Crystal; Case; Theory; Remark; Result
Pca2_1 HfO2 (100) slab in vacuum (6 cation layers); polar axis c, with 2 × (O replaced by 2 F) on each face per 25 Å² cell; r2SCAN+rVV10; not checked against measurements; "eff. coordination no., cation layer 1 from the surface, avg. of both faces 6.6; eff. coordination no., cation layer 2 from the surface, avg. of both faces 6.8; eff. coordination no., cation layer 3 from the surface, avg. of both faces 6.8"
a free-standing (010) film of 6 cation layers cut from polar orthorhombic (Pca21) Hf0.5Zr0.5O2; polar axis c, Hf and Zr in alternate planes, with 1 × (3 O replaced by 2 N) on each face per 27 Å² cell; r2SCAN+rVV10; not checked against measurements; "effective coordination number (ECN) in cation layer 1, counting from the face with higher E_vac 4.8; effective coordination number (ECN) in cation layer 2, counting from the face with higher E_vac 5.7; effective coordination number (ECN) in cation layer 3, counting from the face with higher E_vac 6.8; effective coordination number (ECN) in cation layer 4, counting from the face with higher E_vac 6.8; effective coordination number (ECN) in cation layer 5, counting from the face with higher E_vac 6.5; effective coordination number (ECN) in cation layer 6, counting from the face with higher E_vac 4.8"